Calculated properties

| Compound | Space group | Case | Theory | Remark | Result |
|---|---|---|---|---|---|
| TiAu₃ | Fmmm | - | DFT-LDA | - | DOS within ~0.4 eV of EF 0.743 states/eV per atom |
| AlCd | P-3m1 | 2/2 SL | HSE12s | doubtful: differences from other cells or methods may come from unequal k-meshes, smearings or other settings | DOS within ~0.4 eV of EF 0.306 states/eV per atom |
| Ni₂CuAl | Fmmm | - | HSE06 hybrid DFT | - | DOS within ~0.4 eV of EF 0.234 states/eV per atom |
| Ti₂C | P-3m1 | - | GAM | - | DOS within ~0.4 eV of EF 0.820 states/eV per atom |
| Ag₁₀PtAu | Fmmm | - | DFT (PBEsol) | - | DOS within ~0.4 eV of EF 0.279 states/eV per atom; G_Hill 39.62 GPa; Young's modulus (Voigt–Reuss–Hill average) 108.3 GPa; ω_max(Γ) of the simulation cell 179.4 cm-1; enthalpy of mixing ΔH_mix from the Pmmm end members Ag₅Pt and Ag₅Au -2.217 meV/atom; Poisson's ratio (Voigt–Reuss–Hill average) 0.366 |
| HfPtHg | P21/m | - | DFT-LDA | - | DOS within ~0.4 eV of EF 0.455 states/eV per atom |
| Y₃ScAl₄Ge₄ | Cm | - | r2SCAN meta-GGA | - | DOS within ~0.4 eV of EF 0.288 states/eV per atom; ω_max(Γ) of the simulation cell 322.1 cm-1; enthalpy of mixing ΔH_mix from the Cmcm end members ScAlGe and YAlGe 10.57 meV/atom |
| CuSiS₃ | Pmma | - | TM | - | DOS within ~0.4 eV of EF 0.371 states/eV per atom |
| Cs2BiSbN2 | Cm | - | r2SCAN meta-GGA | - | DOS within ~0.4 eV of EF 0.615 states/eV per atom; ω_max(Γ) of the simulation cell 2041 cm-1; enthalpy of mixing ΔH_mix from the C2/m end members CsBiN and CsSbN -3.011 meV/atom |
| BaGa₃In | Fmm2 | - | WC | - | DOS within ~0.4 eV of EF 0.291 states/eV per atom |
| Nb₂Ni₄Al₃Ge₃ | I4/mmm | at 10 GPa | r²SCAN+rVV10 | - | DOS within ~0.4 eV of EF 0.303 states/eV per atom |
| NdRh₂Pt₃ | Cmmm | - | r²SCAN-L | doubtful | DOS within ~0.4 eV of EF 0.855 states/eV per atom |
| SnGeMoSiO6 | R3 | - | rVV10 | - | DOS within ~0.4 eV of EF 0.320 states/eV per atom; electron spin polarization in an energy window around EF 99.19 %; G_Hill 16.58 GPa; Young's modulus (Voigt–Reuss–Hill average) 44.72 GPa; elastic constant C11 150.1 GPa; elastic constant C12 104.3 GPa |
| Ir₄PdAuZn₆ | I4/mmm | +1% [001] uniaxial strain | HSEsol | - | DOS within ~0.4 eV of EF 0.277 states/eV per atom; total energy per atom referenced to zero strain 0.682 meV/atom; tension-positive uniaxial stress 1.565 GPa |
| TiZn | Cmmm | - | TPSS | - | DOS within ~0.4 eV of EF 0.688 states/eV per atom |
| Sr₄InGa₅Si₂ | Imm2 | in the Ba₄InGa₅Si₂ lattice | r²SCAN+D3(BJ)-ATM | - | DOS within ~0.4 eV of EF 0.345 states/eV per atom |
| BaCaP2As2 | P-1 | - | rev-vdW-DF2 | - | DOS within ~0.4 eV of EF 0.208 states/eV per atom |
| Zr₂CB | P4mm | - | DFT-LDA | - | DOS within ~0.4 eV of EF 0.388 states/eV per atom |
| Ge3Sb4 | Fd-3m | - | DFT (PBEsol) | - | DOS within ~0.4 eV of EF 0.674 states/eV per atom; elastic constant C11 52.45 GPa; elastic constant C12 53.23 GPa; elastic constant C44 -2.15 GPa |
| Nb₃AlC₂ | P6₃/mmc | - | r2SCAN meta-GGA | - | DOS within ~0.4 eV of EF 0.264 states/eV per atom |
| Au3Sn6Bi2Sb | C2/m | - | WC | - | DOS within ~0.4 eV of EF 0.492 states/eV per atom |
| Ca₂Rh₃Pt₂B₄ | Fmmm | - | r2SCAN meta-GGA | - | DOS within ~0.4 eV of EF 0.288 states/eV per atom |
| PdAuZn₁₀ | C2/m | - | HSE06 hybrid DFT | - | DOS within ~0.4 eV of EF 0.189 states/eV per atom |
| BaCaSr2Au8 | C2/m | - | HSE06 hybrid DFT | - | DOS within ~0.4 eV of EF 0.298 states/eV per atom |
| ScGaCo₂ | I4/mmm | - | HISS | - | DOS within ~0.4 eV of EF 0.146 states/eV per atom |
| Hf₃ZrZn₂N₂ | Cm | - | r²SCAN+SOC | - | DOS within ~0.4 eV of EF 0.383 states/eV per atom |
| Sc₂ZrInO | P4/mmm | - | HSE06 hybrid DFT | - | DOS within ~0.4 eV of EF 0.556 states/eV per atom |
| In₄Cu₄BiSb₃ | P-43m | - | HSE06 hybrid DFT | doubtful | DOS within ~0.4 eV of EF 0.423 states/eV per atom |
| BaSrCaRuO₆ | I-4 | - | DFT-LDA | - | DOS within ~0.4 eV of EF 0.482 states/eV per atom; electron spin polarization in an energy window around EF 36.35 %; highest spin moment of any atom 1.022 μB |
| VCl₃ | R-3c | - | DFT-LDA | - | DOS within ~0.4 eV of EF 0.565 states/eV per atom; electron spin polarization in an energy window around EF 99.67 %; highest spin moment of any atom 2.141 μB |
| HfGeS | P4/nmm | - | MVS | doubtful | DOS within ~0.4 eV of EF 0.071 states/eV per atom |
| ScMnGe | P-62m | - | HSE12s | - | DOS within ~0.4 eV of EF 0.348 states/eV per atom; electron spin polarization in an energy window around EF -76.14 %; highest spin moment of any atom 4.375 μB |